Computed values

According to r2SCAN+U, the gallium molybdenum oxide Ga2Mo3O12 (P2_1/c) has a magnetic moment of 0.00 μ_B/atom.

At the r2SCAN level, the Li-Zr-Zn compound LiZr2Zn3 (R-3m) shows a magnetic moment of 0.39 μ_B/atom.